Simulation summary

tetragonal K₂LiO₄Sb in I4̄ by r2SCAN meta-GGA => density of states effective mass for electrons 0.54 mₑ, 300 K effective density of conduction-band states N_C 9.9e+18 per cm³, energy of the next conduction band above the lowest one 3.88 eV, effective mass of a hole (m*_h) 11 mₑ, m*_DOS,h 23 mₑ, hole effective density of states (Nv) at 300 K 2.8e+21 per cm³
RbNa2NpI6 in R3 by r2SCAN+rVV10 => density of states effective mass for electrons 19 mₑ, 300 K effective density of conduction-band states N_C 2.1e+21 per cm³, gap to the next-higher conduction band in the same spin channel 0.06 eV, energy separation to the opposite-spin conduction band minimum 0.81 eV, effective mass of a hole (m*_h) 13 mₑ, m*_DOS,h 5.6 mₑ
monoclinic Br₈Fe₂Tl in C2/m by r2SCAN+U+rVV10 => density of states effective mass for electrons 4.4 mₑ, 300 K effective density of conduction-band states N_C 2.3e+20 per cm³, gap to the next-higher conduction band in the same spin channel 0.70 eV, effective mass of a hole (m*_h) 3.1 mₑ, m*_DOS,h 4.5 mₑ, hole effective density of states (Nv) at 300 K 2.4e+20 per cm³
orthorhombic HNS₇ in Pnma by r2SCAN+rVV10 => density of states effective mass for electrons 2.6 mₑ, 300 K effective density of conduction-band states N_C 1e+20 per cm³, energy of the next conduction band above the lowest one 0.00 eV, effective mass of a hole (m*_h) 2.8 mₑ, m*_DOS,h 3.1 mₑ, hole effective density of states (Nv) at 300 K 1.4e+20 per cm³
trigonal AgCl₆LiSn in P3̄1c by r2SCAN meta-GGA => density of states effective mass for electrons 0.59 mₑ, 300 K effective density of conduction-band states N_C 1.1e+19 per cm³, energy of the next conduction band above the lowest one 0.44 eV, effective mass of a hole (m*_h) 1.4 mₑ, m*_DOS,h 9.1 mₑ, hole effective density of states (Nv) at 300 K 6.9e+20 per cm³
tetragonal AsCu₂NaS₄ in I4̄2m by r2SCAN meta-GGA => density of states effective mass for electrons 0.51 mₑ, 300 K effective density of conduction-band states N_C 9.2e+18 per cm³, energy of the next conduction band above the lowest one 1.29 eV, effective mass of a hole (m*_h) 0.92 mₑ, m*_DOS,h 1.5 mₑ, hole effective density of states (Nv) at 300 K 4.6e+19 per cm³
spinel CdS₄Tm₂ by r2SCAN meta-GGA => density of states effective mass for electrons 0.26 mₑ, 300 K effective density of conduction-band states N_C 3.4e+18 per cm³, energy of the next conduction band above the lowest one 1.15 eV, effective mass of a hole (m*_h) 1.0 mₑ, m*_DOS,h 2.6 mₑ, hole effective density of states (Nv) at 300 K 1.1e+20 per cm³
tetragonal Cl₅Fr₄Tl in I4 by r2SCAN+rVV10 => density of states effective mass for electrons 3.3 mₑ, 300 K effective density of conduction-band states N_C 1.5e+20 per cm³, energy of the next conduction band above the lowest one 0.53 eV, effective mass of a hole (m*_h) 2.9 mₑ, m*_DOS,h 7.5 mₑ, hole effective density of states (Nv) at 300 K 5.2e+20 per cm³
monoclinic B₂O₅Sr₂ in P2₁/c by r2SCAN meta-GGA => density of states effective mass for electrons 0.51 mₑ, 300 K effective density of conduction-band states N_C 9e+18 per cm³, energy of the next conduction band above the lowest one 0.66 eV, effective mass of a hole (m*_h) 5.1 mₑ, m*_DOS,h 8.6 mₑ, hole effective density of states (Nv) at 300 K 6.3e+20 per cm³
SrZnCo(PO4)2 in P-1 by r2SCAN+U => density of states effective mass for electrons 22 mₑ, 300 K effective density of conduction-band states N_C 2.5e+21 per cm³, gap to the next-higher conduction band in the same spin channel 0.05 eV, effective mass of a hole (m*_h) 47 mₑ, m*_DOS,h 13 mₑ, hole effective density of states (Nv) at 300 K 1.1e+21 per cm³
monoclinic Br₄CsInK₂ in P2/m by r2SCAN+rVV10 => density of states effective mass for electrons 0.70 mₑ, 300 K effective density of conduction-band states N_C 1.5e+19 per cm³, energy of the next conduction band above the lowest one 0.83 eV, effective mass of a hole (m*_h) 3.4 mₑ, m*_DOS,h 5.9 mₑ, hole effective density of states (Nv) at 300 K 3.6e+20 per cm³
trigonal CoFr₂H₆Na in P3̄m1 by r2SCAN meta-GGA => density of states effective mass for electrons 0.81 mₑ, 300 K effective density of conduction-band states N_C 1.8e+19 per cm³, energy of the next conduction band above the lowest one 0.80 eV, effective mass of a hole (m*_h) 38 mₑ, m*_DOS,h 40 mₑ, hole effective density of states (Nv) at 300 K 6.5e+21 per cm³
orthorhombic CeAl₂CmO₆ in Imm2 by r2SCAN+U => density of states effective mass for electrons 31 mₑ, 300 K effective density of conduction-band states N_C 4.4e+21 per cm³, gap to the next-higher conduction band in the same spin channel 0.01 eV, energy separation to the opposite-spin conduction band minimum 0.12 eV, m*_DOS,h 22 mₑ, hole effective density of states (Nv) at 300 K 2.5e+21 per cm³
trigonal Al₂C₂Sr in P3̄m1 by r2SCAN meta-GGA => density of states effective mass for electrons 1.1 mₑ, 300 K effective density of conduction-band states N_C 2.8e+19 per cm³, energy of the next conduction band above the lowest one 3.04 eV, effective mass of a hole (m*_h) 0.80 mₑ, m*_DOS,h 1.8 mₑ, hole effective density of states (Nv) at 300 K 5.9e+19 per cm³
hexagonal AgLa₃SiTe₇ in P6₃ by r2SCAN+rVV10 => density of states effective mass for electrons 0.95 mₑ, 300 K effective density of conduction-band states N_C 2.3e+19 per cm³, energy of the next conduction band above the lowest one 0.30 eV, effective mass of a hole (m*_h) 1.0 mₑ, m*_DOS,h 1.7 mₑ, hole effective density of states (Nv) at 300 K 5.7e+19 per cm³
monoclinic CsTeTl in C2/m by r2SCAN+rVV10 => density of states effective mass for electrons 0.93 mₑ, 300 K effective density of conduction-band states N_C 2.3e+19 per cm³, energy of the next conduction band above the lowest one 0.57 eV, effective mass of a hole (m*_h) 2.0 mₑ, m*_DOS,h 6.0 mₑ, hole effective density of states (Nv) at 300 K 3.6e+20 per cm³